## interstitial N at the coincidence interface of Al-terminated θ-CuAl2(001) with Ti(0001), interfacial solute density of one atom per 1.08 nm², 3:15 surface cells in coincidence at 15°, titanium layer strained by 0.1% and -3.6%
DFT (r2SCAN) results
remark: not checked against measurements; an idealized interface, with no sites tried inside the Ti; the partner has distorted; the host has moments that may be an artifact; the interface was relaxed in a higher electronic state; may not be fully relaxed; the conductor would break within itself first
free-surface segregation energy from an interstitial site in bulk CuAl2 (negative if bound) (solute on the Ti fracture surface): -2.29 eV

## non-crystalline In-Zn oxide of metal composition In:Zn = 1:1, In atom (with a share of the trapped electrons; neighbours O at 2.18, 2.26, 2.26, 2.34 and 2.43 Å; nearest metal In at 2.80 Å; 2.59 Å from the defect) at interstitial H (charge -1; as a hydroxyl; nearest metals In at 2.6 Å, In at 2.6 Å, Zn at 2.7 Å, In at 2.7 Å and Zn at 2.7 Å)
r²SCAN ΔSCF results
remark: not checked against measurements; a learned potential made the glass; the structure isn't a minimum in HSE06; it may ionize in a larger cell; metals trap two of the electrons, and in HSE06 such forms are almost never as stable as charge +1; includes a lasting rearrangement of the glass; without the cell's charged background, about 0.2 eV higher per unit of positive charge
ΔEB(In 3d) with respect to the pristine-film In average: 0.01 eV

## polar orthorhombic (Pca21) HfO2 with In on 12.5% of the cation sites and Ta on 12.5% of the cation sites, stress-free, one quasi-random Hf24In4Ta4O64 cell
r²SCAN+rVV10 results
remark: not checked against measurements
a-axis lattice parameter: 5.234 Å
b-axis length: 5.008 Å
c-axis lattice constant: 5.047 Å

## clean (0001) surface of ruthenium, C atom (bonded to 3 H and C; C-C 1.50 Å; one of 3 alike) of intact adsorbed Si(OEt)4, at a coverage of 0.99/nm²
RPBE ΔSCF on r²SCAN+rVV10 geometries results
remark: its lab check passed, but had no case like this; the hole is probably overscreened in this small cell
C 1s core-electron binding energy (CEBE) from EF on a scale anchored to one measured line: 285.29 eV

## amorphous Al2O3 capped with amorphous HfO2, Hf atom (bonded to 5 O at 2.03 to 2.31 Å; 2.1 Å from the defect's centre; 2.8 Å into the amorphous HfO2 from the interface) at an O vacancy (charge -1; spin moment 1 μB; 1.7 Å into the amorphous HfO2 from the interface) in a stack
r²SCAN ΔSCF on HSE06 geometries results
remark: atoms' shifts narrowly missed their lab check; one small model of the interface; the mean of any spin-split line; includes a wider rearrangement of the stack; the frozen core made Hf's shifts 21% too large in test molecules
Hf 4f binding energy shift relative to the average inside the defect-free amorphous HfO2: -1.18 eV

## the sublimation Al2(NHtBu)2(NMe2)4(s) → Al2(NHtBu)2(NMe2)4(g), molecular crystal, space group P21/c, 2 formula units per primitive cell
PBE0-D4//rev-vdW-DF2 results
remark: the same calculation in rev-vdW-DF2 missed its lab check on differences between like compounds
static energy of sublimation ΔE_sub, phonons and molecular vibrations excluded: 107.4 kJ/mol
Δ_subH at 298 K (approximated by static Δ_subE − 2RT): 102.4 kJ/mol
D4 dispersion contribution to the static sublimation energy: 127.3 kJ/mol

## adsorbed HCOOH on clean AlN(10-10), molecular adsorption, coverage 1.08 nm⁻²
HSE06-D3//r²SCAN+rVV10 results
remark: not checked against measurements; at best metastable, as a reacted form is lower in r2SCAN+rVV10
adsorbate binding energy Eb (more negative = stronger binding): -2.57 eV

## wurtzite AlN with Y on 33.3% of the cation sites, (0001) film at +2% biaxial strain, one quasi-random Al32Y16N48 cell, single domain
DFT (r2SCAN) results
remark: not checked against measurements
C11: 240 GPa
C12: 117 GPa
C13: 112 GPa
C33: 208 GPa
C44: 89 GPa

## amorphous In-Ga-Zn oxide (In:Ga:Zn = 1:3:6), O atom (of a hydroxyl; neighbours Ga at 1.98 Å (which has 4 O), Zn at 2.07 Å (5 O), Zn at 2.10 Å (4 O); H at 0.975 Å; 0.97 Å from the defect) at interstitial H (charge -1; as a hydroxyl; nearest metals Ga at 2.4 Å, Zn at 2.5 Å, Zn at 2.6 Å, Zn at 2.7 Å and Ga at 2.9 Å)
DFT (r2SCAN) results
remark: such values missed their lab check; a learned potential made the glass; metals trap two of the electrons, and in HSE06 such forms are almost never as stable as charge +1; includes a lasting rearrangement of the glass
¹⁷O quadrupolar coupling constant C_Q: -5.66 MHz
quadrupole asymmetry parameter η: 0.05

## amorphous SiO2 with 4.1 OH per nm², reaction O-H* + HfI4 → O-HfI3* + HI at a full inhibitor layer of acetic acid (bound by AcOH + OH* → C2H3O2* + H2O; 3.4 per nm²), 1.45 nm² cell, gas at 10 Pa
transition-state theory on r²SCAN+rVV10 results
remark: not checked against measurements; a higher saddle may lie on the way; an unconfirmed saddle; one patch of a glass that a learned potential made; the slab has a lower form; with estimated vibrations
log10 of the net rate per site in s⁻¹ at 150 °C, ignoring competing reactions: 3.8
log10 of the net rate per site in s⁻¹ at 250 °C, ignoring competing reactions: 3.9
log10 of the net rate per site in s⁻¹ at 350 °C, ignoring competing reactions: 3.9

## Pca2₁ Hf0.5Zr0.5O2 with 3.12% Mn on cation sites, compensated by vacancies on 1.56% of O sites, mechanically free, single Zr16Hf15MnO63 SQS, monodomain, long axis as 1, polarization as 3, sign of P taken from the fluorite reference
r²SCAN+rVV10 results
remark: not checked against measurements
e33: -1.35 C/m2
e31: -1.41 C/m2
e32: -1.60 C/m2
e15: -0.21 C/m2
e24: 0.66 C/m2

## N + Ir system (two neutral atoms in free space), zero of energy at infinitely separated atoms, lowest electronic state obtained
scalar-relativistic CCSD(T) results
remark: not checked against measurements
interatomic potential energy U(r) at r = 0.2 Å: 8444.2 eV
interatomic potential energy U(r) at r = 0.3 Å: 3382.1 eV
interatomic potential energy U(r) at r = 0.35 Å: 2264.6 eV
interatomic potential energy U(r) at r = 0.4 Å: 1563.2 eV
interatomic potential energy U(r) at r = 0.45 Å: 1112.6 eV
interatomic potential energy U(r) at r = 0.5 Å: 811.0 eV

## bare copper(111), tetrakis(dimethylamido)hafnium adsorbed on a full inhibitor layer of 1,2,4-triazole (bound by triazole → C2H2N3* + ½ H2; 5.4 per nm²), less one molecule per cell,, 1.48 nm² supercell
transition-state theory on optB88-vdW//r²SCAN+rVV10 results
remark: not checked against measurements; a better pose may have been missed; the inhibitors move aside, over an unknown barrier; with estimated vibrations
kB T² d ln k_des/dT for molecular desorption at 250 °C: 1.55 eV
log10 of the molecular desorption rate constant in s⁻¹ at 150 °C: 3.8
log10 of the molecular desorption rate constant in s⁻¹ at 250 °C: 7.4
log10 of the molecular desorption rate constant in s⁻¹ at 350 °C: 9.7

## orthorhombic disilicon dinitride oxide (Cmc21, #36), oxygen–silicon divacancy (V_O–V_Si), charge -3, spin 1/2, about C1 symmetry, nucleus: N with 3 Si at 1.72 to 1.76 Å, 1.76 Å from the atom with the most spin
PBEsol on HSE06 geometries results
¹⁴N Fermi contact hyperfine constant: 30.0 MHz
nitrogen-14 anisotropic hyperfine parameter (A∥ − a)/2: 4.30 MHz
¹⁴N quadrupole coupling constant e²qQ/h: -1.95 MHz
spin-up minus spin-down electron count in the atom's Voronoi cell: 0.090 electrons

## baddeleyite (zirconium dioxide), osmium atom occupying a zirconium lattice site (Os_Zr), spin state with total moment 1 μB for defect charge -1 and 0 μB for defect charge -2
r²SCAN + one-dimensional multiphonon theory with HSE06 coupling results
remark: the carrier changes its orbital on the way; such values missed their lab check badly, and real capture can be far faster
direct MPE electron capture cross section at 300 K (initial charge -1): 3.8e-17 cm²

## BH2 on Mo(110) with 1.7 preadsorbed (CH3)3CN per nm², surface cell area 1.75 nm²
RPBE//rev-vdW-DF2 results
remark: the same calculation in rev-vdW-DF2 missed its lab check on clean surfaces
formation energy ΔEf with respect to gaseous BH3 and H2: -2.12 eV

## thorium at the Σ9 (221)[1-10] symmetric tilt grain boundary in fcc iridium, solute at its minimum-energy site, area per solute 0.89 nm²
DFT (r2SCAN) results
distance between the thorium solute and its closest iridium neighbor: 2.59 Å
q_Bader of the Th solute: 1.81 e
Th solute Voronoi volume: 18.1 Å³

## otherwise saturated H/Si(110) surface, reaction Si3H8(g) → Si3H7* + H* (dissociative adsorption) at two bonded surface atoms (bare Si and bare Si), 1.25 nm² supercell
HSE06-D3(BJ)//r²SCAN+rVV10 results
remark: not checked against measurements
binding energy of the reactant to the surface (negative if bound): -0.83 eV
reaction energy ΔE (separated reactants → product): -2.68 eV

## Ti(N(CH3)2)Cl adsorbed on Al-terminated γ-TiAl(110)
rev-vdW-DF2 results
adsorbate net charge from Bader charge analysis: -0.48 e
change in work function due to adsorption of one adsorbate per 1.37 nm²: -0.33 eV
highest harmonic vibrational frequency of the adsorbate: 2992 1/cm

## aqueous cleavage of the Si-O bond of SiF2-O in the ring SiF2O(SiH2O)4 (a cluster model of SiO2) by HF2⁻, 3 additional explicit water molecules, 1 M etchant, associative mechanism
PBE0-D3(BJ)/SMD//B3LYP-D4 results
remark: this method missed its lab check; the change with temperature is unreliable
log10 k (Eyring, per bond, k in s⁻¹, 80 °C, 1 M etchant): 6.1

## monoclinic IGZO (P2/m, #10), magnesium-oxygen pair (Mg_Zn–O_i), Ga and Zn ordered in rows, charge +1, spin 1/2, about Cs symmetry, nucleus: Ga with 5 O at 1.86 to 2.21 Å, 3.57 Å from the atom with the most spin, mean of 2 alike
PBEsol on HSE06 geometries results
⁶⁹Ga nuclear quadrupole coupling eQV_zz/h: 14.1 MHz
spin-up minus spin-down electron count in the atom's Voronoi cell: -0.001 electrons

## NH2/NH-terminated amorphous Si3N4 (4.3 NH2/nm², 4.3 NH/nm²), reaction [C5H7O2]* + Mo(cht)(CO)3 → [C5H7O2]Mo(cht)(CO)2* + CO (Mo(cht)(CO)3 = tricarbonyl(cycloheptatriene)molybdenum) at a full inhibitor layer of acetylacetone (enol) (bound by Hacac + NH2* → C5H7O2* + NH3; 3.4 per nm²), 1.16 nm² surface unit cell, gas-phase pressure of 10 Pa
transition-state theory on ωB97M-V//r²SCAN+rVV10 results
remark: not checked against measurements; its edge-sharing tetrahedra may be unusually reactive; one patch of a glass that a learned potential made; the slab has a lower form; with estimated vibrations
log10 of the rate coefficient for desorption of the gaseous product in s⁻¹ at 250 °C: 12.9

## monoclinic HfO2(001) (aminated, bridging NH2: 3.8 nm⁻², bridging OH: 3.8 nm⁻²), butanethiol adsorbed, 1.06 nm² supercell
transition-state theory on HSE06-D3(BJ)//r²SCAN+rVV10 results
remark: not checked against measurements; the slab has a lower form
kB T² d ln k_des/dT for molecular desorption at 250 °C: 0.84 eV
log10 of the molecular desorption rate constant in s⁻¹ at 150 °C: 7.7
log10 of the molecular desorption rate constant in s⁻¹ at 250 °C: 9.6
log10 of the molecular desorption rate constant in s⁻¹ at 350 °C: 10.9
log10 of the molecular desorption rate constant in s⁻¹ at 450 °C: 11.8

## the gas-phase reaction SrEt2 → SrEt + Et
CCSD(T)//PBE0-D3(BJ) results
remark: not checked against measurements
bond dissociation energy at 298 K (as an enthalpy): 176.5 kJ/mol

## zinc-blende GeSi, antimony-hydrogen pair (Sb_Si–H_i), ordered compound, not a random alloy, M_tot(q = +2) = 0 μB, M_tot(q = +1) = 1 μB, q = +1 in a local, not global, energy minimum
HISS results
remark: one charge is never the lowest (negative U); the pair isn't bound at some charges; this method missed its lab check
(+2/+1) thermodynamic transition level above the valence band edge: 0.76 eV
(+2/+1) thermodynamic transition level below the conduction band edge: 0.59 eV

## otherwise H-covered Si0.25Ge0.75(001)-2×1, band of the antisymmetric Ge-H stretch of GeH3 bonded to Si (4 modes per cell) at the reacting site after the step Ge2H6(g) → GeH3* + GeH3* (at the two atoms of one dimer (bare Si and bare Si)), 2.5 nm² cell
DFT-PBEsol results
remark: not checked against measurements; the product may have lower forms; rough, from few k-points
integrated IR absorption intensity per cell, summed over both in-plane polarisations: 550 km/mol

## gaseous IrCp(CO)(SMe2), name: carbonyl(cyclopentadienyl)(dimethyl sulfide)iridium
r²SCAN-D4//ωB97X-D3(BJ) results
remark: not checked against measurements; the ion is at best metastable; a dipole-bound anion wouldn't show in this basis
AEA to a weakly bound anionic complex of fragments: -0.11 eV

## natively oxidized Cu (modeled by Cu2O(100), 5.6 μ-OH/nm²) vs SiOCH (modeled by methylated a-SiO2, 2.8 Si-CH3/nm², 1.4 OH/nm²), initial uptake of bis(ethylcyclopentadienyl)ruthenium after the inhibitor butylphosphonic acid (100 Pa; a full layer wherever it stays), 10 Pa precursor partial pressure
transition-state theory on optB88-vdW//r²SCAN+rVV10 (no better than guessing on published processes) results
remark: r2SCAN+rVV10 missed its lab check on sticking probabilities; first steps on ideal surfaces, not a film's selectivity; one patch of a glass that a learned potential made; the slab may have a lower form; this approach missed its lab check on selectivity; uptake on oxidised Cu is rough
log₁₀ of the uptake selectivity ratio, oxidized Cu over SiOCH, at 150 °C: -81.2
log₁₀ of the uptake selectivity ratio, oxidized Cu over SiOCH, at 250 °C: -65.8
log₁₀ of the uptake selectivity ratio, oxidized Cu over SiOCH, at 350 °C: -55.2

## pristine (100) face of TiN, ordered monolayer of the carboxylic acid C9H18O2 (R-COOH → RCOO* + ½ H2, R = octyl), coverage 3.2 molecules nm⁻², 2 per surface cell
r²SCAN+rVV10 on rev-vdW-DF2 geometries results
remark: not checked against measurements
reaction energy per molecule relative to the uncoated surface and gas-phase molecules (negative = favorable): -3.01 eV
Φ_bare: 2.79 eV

## polar orthorhombic (Pca21) Hf0.5Zr0.5O2 with V on 6.25% of the cation sites and N on 3.12% of the anion sites, stress-free, one Hf15Zr15V2O62N2 SQS, most favourable unconstrained ferroelectric reversal path identified in a cell of 32 f.u.
DFT-PBEsol results
remark: not checked against measurements
switching barrier Eb: 44.9 meV per formula unit

## [As(C4H3O6)(OH)3]- in aqueous media, octahedral, singlet, ligand bound by 2 alcohol O and 1 carboxyl O, protonated at carboxyl O; ligand, in any protonation state: L-tartrate
B3LYP-D4/C-PCM with no outer waters results
largest harmonic wavenumber: 3772 1/cm

## amorphous Ta2O5 with 4.7 OH per 100 Å² of surface, reaction O-H* + MoO2Br2 → O-MoO2Br* + HBr, 1.27 nm² supercell
rev-vdW-DF2//r²SCAN+rVV10 results
remark: r2SCAN+rVV10 missed its lab check on barriers; a lower path may exist; one patch of a glass that a learned potential made; the slab has a lower form
apparent activation energy relative to the separated reactants: -0.77 eV